First-principles data

With DFT-PBEsol, we obtain for Ti2CuAl [P2_1/m] (-1.2% [100] uniaxial strain) a theoretical E_gap of 0.0 eV.
With HSE06@PBE, we obtain for CdMgSe2 [P3m1] (+2.4% shear strain between [11-20] and [1-100]) a theoretical E_gap of 2.0 eV.
With r2SCAN-L, we obtain for SrNiCuSi [R3m] a theoretical E_gap of 0.0 eV.
With DFT-HSE06, we obtain for Zn3HgS4 [Pmm2] a theoretical E_gap of 2.3 eV.